Computed values

## LiSc2BiO6 (space group R3, No. 146), -0.75% (0001) biaxial strain
DFT-PBEsol results
strain energy: 1.086 meV per atom
mean in-plane stress σ∥ (positive = tensile): -1.970 GPa

## ZrIr2Co (space group P4/mmm, No. 123), -2.4% (100) biaxial strain
PET-OMat-S (machine-learned potential) results
strain energy: 21.70 meV per atom
mean in-plane stress σ∥ (positive = tensile): -10.03 GPa

## Ge4Si5C3 (space group P3m1, No. 156), +0.8% (0001) biaxial strain
MACE-MPA-0 (machine-learned potential) results
strain energy: 0.860 meV per atom
mean in-plane stress σ∥ (positive = tensile): 1.089 GPa

## TiRu2Si (space group Fm-3m, No. 225), uniaxial strain ∥ [110]: +0.5%
LAK results
strain energy: 0.380 meV per atom
σ_uniaxial (tensile > 0): 1.786 GPa

## C2H8ClN5O (space group P-1, No. 2), uniaxial strain ∥ [001]: -4.5%
r2SCAN+D4 results
strain energy: 1.962 meV per atom
σ_uniaxial (tensile > 0): -0.965 GPa

## Au3InBi (space group P3m1), +1% biaxial strain in the (0001) plane
OFR2 results
remark: doubtful
strain energy: 1.549 meV per atom

## Fe2Co2Pd3 (space group R3m), +2.4% biaxial strain in the (0001) plane, other dimensions held
EAM (force field) results
strain energy: 18.09 meV per atom
mean in-plane stress σ∥ (positive = tensile): 8.776 GPa

## Sc3Ag3Te2Se4 (space group C2/m), +2.25% shear strain between [001] and [010]
DFT (r2SCAN) results
strain energy: 0.445 meV per atom
shear component of the stress tensor: 0.272 GPa

## NbMo2CrN2 (space group P4mm), +3% biaxial strain in the (001) plane
DFT-PBEsol results
strain energy: 30.52 meV per atom
mean in-plane stress σ∥ (positive = tensile): 13.18 GPa

## W3Au (space group Pm-3n, No. 223), uniaxial strain ∥ [111]: -0.8%
r2SCAN+SOC results
strain energy: 0.256 meV per atom
σ_uniaxial (tensile > 0): -0.651 GPa

## rutile SnO2, uniaxial strain ∥ [110]: +1.6%
DFT (r2SCAN) results
strain energy: 3.368 meV per atom
σ_uniaxial (tensile > 0): 5.503 GPa

## LaPtGa2 (space group Cmmm, No. 65), -4.5% (010) biaxial strain
DFT-PBEsol results
remark: doubtful: two programs disagree under PBEsol
strain energy: 51.89 meV per atom